Calculated properties

crystal; system; method; remark; result
C on Si's site near the interface of nitrided SiO2 on the polar faces of 4H-SiC; 1.9 Å into the amorphous SiO2 from interface 2, the C face, (000-1), of 4H-SiC against nitrided SiO2, at a site bonded to 4 O; hybrid DFT (HSE06); one site in one model; "net magnetic moment (spin only) in charge state +1 1 μB; distance from the C atom to its nearest bonded neighbor, O, in the +1 charge state 1.274 Å; intrinsic atomic orbital (IAO) partial charge of C in charge state +1 0.82 e; maximum Hirshfeld spin moment on a single atom (C), charge state +1 0.57 μB"
Ag_i near the a-Al2O3/a-InGa3Zn2O8 interface; 1.5 Å into the amorphous InGa3Zn2O8 from interface 2, bonded to 4 O at charge +3, bonded to 3 O + 1 Zn at charge +1; hybrid DFT (HSE06); "one site in one model; the defect moves or rebonds away from this site"; "net magnetic moment (spin only) in charge state +3 0.00 μB; distance from the Ag atom to its nearest bonded neighbor, O, in the +3 charge state 1.954 Å; intrinsic atomic orbital (IAO) partial charge of Ag in charge state +3 1.37 e"